Calculated properties

With vdW-DF2, we obtain for OH/Pt(111), clean surface (coverage 0.94 per nm², intact) a shortest O-Pt bond length between adsorbate and surface of 2.21 Å.